DFT results

AlGa$_3$Se$_2$S$_2$Te$_2$ (P1) | HSE12 (remark: doubtful: it includes the strain energy of another functional's geometry) | mixing enthalpy with respect to Cc Ga$_2$SeSTe and Cc Al$_2$SeSTe -3.242 meV per atom